Calculated properties

r2SCAN predicts that Li3Pt2As (I4_1/amd, No. 141) has a real part of the dielectric function at 633 nm of -0.85 and an imaginary relative permittivity (2nk) at 633 nm of 22.